First-principles data

[LAK on r2SCAN geometries] InGaZnO4 (amorphous, low density, 4.75 g/cm³), Ga atom (bonded to 4 O; 2.75 Å from the defect) at an O vacancy (charge +2; the missing O was bonded to 1 In, 1 Ga and 1 Zn; nearest metals In at 2.3 Å, Zn at 2.4 Å, Ga at 2.7 Å, Zn at 2.9 Å and Zn at 3.5 Å) (remark: such values missed their lab check; a learned potential made the glass; includes a lasting rearrangement of the glass): ⁷¹Ga quadrupole coupling C_Q (eQV_zz/h) = 21.7 MHz
[LAK on r2SCAN geometries] amorphous Ga2O3, Ga atom (bonded to 4 O; 3.82 Å from the defect) at interstitial H (charge -1; as a hydroxyl; nearest metals Ga at 2.5 Å, Ga at 2.5 Å, Ga at 2.8 Å, Ga at 3.0 Å and Ga at 3.0 Å) (remark: such values missed their lab check; a learned potential made the glass; metals trap two of the electrons, and in HSE06 such forms are almost never as stable as charge +1; includes a lasting rearrangement of the glass): ⁷¹Ga quadrupole coupling C_Q (eQV_zz/h) = 9.5 MHz